Within optB88-vdW//rev-vdW-DF2, the elementary step CH2NH* + * → CH2* + NH* on tetragonal MoSi2(112) with Si termination (remark: not checked against measurements) is found to have a reaction energy (each species adsorbed separately) of -0.67 eV.
Within r²SCAN ΔSCF on r²SCAN+rVV10 geometries, an N atom (in C2H6N; bonded to 2 C, and to Ti of the surface; one of 2 alike) of reacted Sn(NMe2)4 (split into C2H6NSn (on Si and Ti), 2 × C2H6N (on Ti) and C2H6N (on Si)) on clean (001)-oriented C54 TiSi2 surface (adsorbed at a surface density of 0.64 × 10¹⁴ per cm²) (remark: not checked against measurements; the thin slab distorts; the surface is metastable, as it has a lower form; other products may be lower) is found to have a core-level N 1s binding-energy shift (relative to N bonded to 2 C and Sn in gaseous Sn(NMe2)4, after adding the adsorbate-free surface's work function) of -1.76 eV, an initial-state part of the N 1s shift (relative to N bonded to 2 C and Sn in gaseous Sn(NMe2)4, after adding the adsorbate-free surface's work function) of 0.65 eV and a final-state (screening) part of the N 1s shift (relative to N bonded to 2 C and Sn in gaseous Sn(NMe2)4, after adding the adsorbate-free surface's work function) of -2.41 eV.
The etch step *IrCl3 + *Cl → IrCl4(g) (the Ir is an adatom, and takes Cl from the terrace) on Ir(111) with 1.0 Cl per nm² on its terrace (1.02 nm² cell) was studied in transition-state theory on rev-vdW-DF2//r²SCAN+rVV10 (remark: not checked against measurements; the products lie above the transition state), where its log10 of the rate constant of crossing the barrier in s⁻¹ (25 °C) equals 4.0, its log10 of the rate constant of crossing the barrier in s⁻¹ (250 °C) equals 7.8 and its log10 of the rate constant of crossing the barrier in s⁻¹ (600 °C) equals 9.8.
A phosphorus-on-silicon substitution (P_Si) in zinc blende silicon carbide (charge +1, defect conc. 1E20 cm-3, w/o free-carrier scattering) was studied in PBEsol (partly with r²SCAN force constants) + T-matrix and Boltzmann transport (remark: the same calculation in r2SCAN missed its lab check on dopants that give free carriers), where its mean phonon-defect scattering rate from the mass change alone (2 THz) equals 0.00082 ns⁻¹, its mean phonon-defect scattering rate from the mass change alone (3 THz) equals 0.0046 ns⁻¹, its mean phonon-defect scattering rate from the mass change alone (4 THz) equals 0.017 ns⁻¹, its mean phonon-defect scattering rate from the mass change alone (6 THz) equals 0.13 ns⁻¹, its mean phonon-defect scattering rate from the mass change alone (8 THz) equals 0.82 ns⁻¹ and its mean phonon-defect scattering rate from the mass change alone (12 THz) equals 1.7 ns⁻¹.